{"formula": "tetragonal SrSc4Ni5", "sg": "P4/mmm", "xc": "MACE-MPA-0 (machine-learned potential)", "minimum optical phonon frequency ω_min at the Γ point (imaginary modes negative) [cm^-1]": 40.69}
{"formula": "CaPtSiGe2", "sg": "I4mm", "xc": "PBEsol", "minimum optical phonon frequency ω_min at the Γ point (imaginary modes negative) [cm^-1]": 102.8}
{"formula": "tetragonal ScHfIr2", "sg": "P4/mmm", "xc": "PET-MAD-S 1.6 (machine-learned potential)", "minimum optical phonon frequency ω_min at the Γ point (imaginary modes negative) [cm^-1]": 73.11}
{"formula": "tetragonal Ru2ZnO6", "sg": "P42/mnm", "xc": "PBEsol", "minimum optical phonon frequency ω_min at the Γ point (imaginary modes negative) [cm^-1]": 113.2}
{"formula": "SrB2C2", "sg": "I4/mcm", "xc": "GAM", "minimum optical phonon frequency ω_min at the Γ point (imaginary modes negative) [cm^-1]": 134.5}
{"formula": "tetragonal CrPd4", "sg": "I4/m", "xc": "PBEsol", "remark": "not the ground state", "minimum optical phonon frequency ω_min at the Γ point (imaginary modes negative) [cm^-1]": 126.3}
{"formula": "tetragonal iron indium sulfide", "sg": "I-42m", "xc": "PBEsol", "minimum optical phonon frequency ω_min at the Γ point (imaginary modes negative) [cm^-1]": 73.23}
{"formula": "monoclinic WSnS4", "sg": "Cm", "xc": "rVV10", "minimum optical phonon frequency ω_min at the Γ point (imaginary modes negative) [cm^-1]": 44.99}
{"formula": "hexagonal W2Fe3Si", "sg": "P63/mmc", "xc": "r2SCAN", "remark": "doubtful", "minimum optical phonon frequency ω_min at the Γ point (imaginary modes negative) [cm^-1]": 105.0}
{"formula": "trigonal Fe2Co3Pd3", "sg": "P3m1", "xc": "r2SCAN", "minimum optical phonon frequency ω_min at the Γ point (imaginary modes negative) [cm^-1]": 45.79}
{"formula": "tetragonal IrCo4", "sg": "I4/mmm", "xc": "PBEsol", "minimum optical phonon frequency ω_min at the Γ point (imaginary modes negative) [cm^-1]": 111.7}
{"formula": "tetragonal MnFe2Ni3", "sg": "P4/nmm", "xc": "SevenNet-0 (machine-learned potential)", "minimum optical phonon frequency ω_min at the Γ point (imaginary modes negative) [cm^-1]": 80.72}
{"formula": "tetragonal AgCuAl3", "sg": "I4mm", "xc": "PBEsol", "minimum optical phonon frequency ω_min at the Γ point (imaginary modes negative) [cm^-1]": 47.80}
{"formula": "Au8Ag3In2", "sg": "Cmmm", "xc": "r2SCAN", "minimum optical phonon frequency ω_min at the Γ point (imaginary modes negative) [cm^-1]": 38.45}
{"formula": "orthorhombic VWMo2Si8", "sg": "Cmm2", "xc": "PET-OMat-S (machine-learned potential)", "minimum optical phonon frequency ω_min at the Γ point (imaginary modes negative) [cm^-1]": 120.0}
{"formula": "tetragonal AuCu4", "sg": "I4/mmm", "xc": "EAM (force field)", "remark": "doubtful: it relaxed to a cell whose proportions differ from the given one's by over 8%", "minimum optical phonon frequency ω_min at the Γ point (imaginary modes negative) [cm^-1]": 84.79}